Simulation summary

When neutral interstitial H (H_i) in rutile TiO2 (24-atom cell) is calculated with DFT-PBEsol, the maximum host-atom displacement is 0.259 Å.
When a neutral N interstitial (N_i) in ordered Ga0.25Al0.75N in Pm (32-atom cell) is calculated with DFT-PBEsol, the maximum host-atom displacement is 0.644 Å.
We ran DFT-PBEsol on a neutral Xe interstitial in Ge3Si5 in Pm (32-atom cell) and found that its maximum host-atom displacement is 1.638 Å.
When a neutral Se interstitial in MnSe in C2/m (under +2% of biaxial strain in the (11-20) plane, 36-atom cell) is calculated with DFT-PBEsol, the maximum host-atom displacement is 1.129 Å.